Simulation summary

## Na5LiSbAs [R3m]
PET-OMat-S (machine-learned potential) results
frequency of the lowest Γ-point optical mode (negative values denote imaginary frequencies): 45.11 cm⁻¹